Computed values

K2CuP in Cmcm, no. 63, mobile electrons | HSE06 with spin–orbit coupling | Seebeck coefficient at 900 K (doping 1e+18 per cm³): -556 μV/K | Seebeck coefficient at 900 K (doping 1e+19 per cm³): -360 μV/K | Seebeck coefficient at 900 K (doping 1e+20 per cm³): -181 μV/K | Seebeck coefficient at 900 K (doping 1e+21 per cm³): -85 μV/K
ThRh2 in P6_3/mmc, no. 194, mobile electrons | r2SCAN with spin–orbit coupling (remark: The undoped crystal's own electrons and holes change the coefficient by 10 μV/K or more up to 10²¹ per cm³ at 300 K, up to 10²¹ at 600 K and up to 10²¹ at 900 K, and the second set's often at heavier doping and lower temperature too. Those values hang on the overlap, and on giving electrons and holes the same relaxation time. HSE06 gives these bands no gap) | Seebeck coefficient at 900 K (doping 1e+18 per cm³): -6 μV/K | Seebeck coefficient at 900 K (doping 1e+19 per cm³): -6 μV/K | Seebeck coefficient at 900 K (doping 1e+20 per cm³): -8 μV/K | Seebeck coefficient at 900 K (doping 1e+21 per cm³): -24 μV/K
BaZrTeO6 in P-31c, no. 163, holes | r2SCAN with spin–orbit coupling | Seebeck coefficient at 900 K (doping 1e+18 per cm³): 813 μV/K | Seebeck coefficient at 900 K (doping 1e+19 per cm³): 615 μV/K | Seebeck coefficient at 900 K (doping 1e+20 per cm³): 416 μV/K | Seebeck coefficient at 900 K (doping 1e+21 per cm³): 220 μV/K
Na(CH4ON2)Cl·H2O in C2, no. 5, holes | r2SCAN with spin–orbit coupling (remark: The holes are so heavy that they may hop rather than move in bands, which the calculation assumes) | Seebeck coefficient at 900 K (doping 1e+18 per cm³): 817 μV/K | Seebeck coefficient at 900 K (doping 1e+19 per cm³): 619 μV/K | Seebeck coefficient at 900 K (doping 1e+20 per cm³): 420 μV/K | Seebeck coefficient at 900 K (doping 1e+21 per cm³): 219 μV/K
InP4N7 in Pmn2_1, no. 31, holes | r2SCAN with spin–orbit coupling | Seebeck coefficient at 900 K (doping 1e+18 per cm³): 775 μV/K | Seebeck coefficient at 900 K (doping 1e+19 per cm³): 576 μV/K | Seebeck coefficient at 900 K (doping 1e+20 per cm³): 378 μV/K | Seebeck coefficient at 900 K (doping 1e+21 per cm³): 183 μV/K
K5Te3 in I4/m, no. 87, mobile electrons | r2SCAN with spin–orbit coupling (remark: The undoped crystal's own electrons and holes change the coefficient by 10 μV/K or more up to 10¹⁸ per cm³ at 300 K, up to 10¹⁹ at 600 K and up to 10²⁰ at 900 K, and the second set's often at heavier doping and lower temperature too. Those values hang on the gap, and on giving electrons and holes the same relaxation time. r2SCAN usually makes a gap too narrow. HSE06 gives these bands a gap of 0.75 eV) | Seebeck coefficient at 900 K (doping 1e+18 per cm³): -210 μV/K | Seebeck coefficient at 900 K (doping 1e+19 per cm³): -207 μV/K | Seebeck coefficient at 900 K (doping 1e+20 per cm³): -166 μV/K
Bi3NbO7 in P-1, no. 2, holes | r2SCAN with spin–orbit coupling | Seebeck coefficient at 900 K (doping 1e+18 per cm³): 735 μV/K | Seebeck coefficient at 900 K (doping 1e+19 per cm³): 537 μV/K | Seebeck coefficient at 900 K (doping 1e+20 per cm³): 340 μV/K | Seebeck coefficient at 900 K (doping 1e+21 per cm³): 149 μV/K
Ca5Si3 in I4/mcm, no. 140, mobile electrons | HSE06 with spin–orbit coupling | Seebeck coefficient at 900 K (doping 1e+18 per cm³): -28 μV/K | Seebeck coefficient at 900 K (doping 1e+19 per cm³): -29 μV/K | Seebeck coefficient at 900 K (doping 1e+20 per cm³): -38 μV/K | Seebeck coefficient at 900 K (doping 1e+21 per cm³): -59 μV/K
Li2MgPb in Fm-3m, electrons | HSE06 with spin–orbit coupling | Seebeck coefficient at 900 K (doping 1e+18 per cm³): 4 μV/K | Seebeck coefficient at 900 K (doping 1e+19 per cm³): 4 μV/K | Seebeck coefficient at 900 K (doping 1e+20 per cm³): 4 μV/K | Seebeck coefficient at 900 K (doping 1e+21 per cm³): 2 μV/K
Mg3HgSe4 in Pmn2_1, no. 31, mobile electrons | r2SCAN with spin–orbit coupling | Seebeck coefficient at 900 K (doping 1e+18 per cm³): -446 μV/K | Seebeck coefficient at 900 K (doping 1e+19 per cm³): -253 μV/K | Seebeck coefficient at 900 K (doping 1e+20 per cm³): -99 μV/K
CaAl2C2 in P-3m1, no. 164, mobile electrons | HSE06 with spin–orbit coupling | Seebeck coefficient at 900 K (doping 1e+18 per cm³): -657 μV/K | Seebeck coefficient at 900 K (doping 1e+19 per cm³): -459 μV/K | Seebeck coefficient at 900 K (doping 1e+20 per cm³): -264 μV/K | Seebeck coefficient at 900 K (doping 1e+21 per cm³): -96 μV/K
SrS3 in Aea2, electrons | r2SCAN with spin–orbit coupling | Seebeck coefficient at 900 K (doping 1e+18 per cm³): -728 μV/K | Seebeck coefficient at 900 K (doping 1e+19 per cm³): -538 μV/K | Seebeck coefficient at 900 K (doping 1e+20 per cm³): -342 μV/K | Seebeck coefficient at 900 K (doping 1e+21 per cm³): -158 μV/K